- amorphous SiO2 film surface with an areal OH density of 4.1/nm², reaction [C6H4N3]* + MoCl5 → Cl* + [C6H4N3]MoCl4 at a full inhibitor layer of benzotriazole (bound by benzotriazole + OH* → C6H4N3* + H2O; 2.1 per nm²), cell footprint 1.45 nm², gas pressure set to 10 Pa: transition-state theory on HSE06-D3(BJ)//r²SCAN+rVV10 (remark: not checked against measurements; from a constrained structure, not a true saddle; one patch of a glass that a learned potential made; the slab has a lower form; with estimated vibrations) common logarithm of the forward reaction rate coefficient (per second, from the adsorbed state) at 400 °C -3.3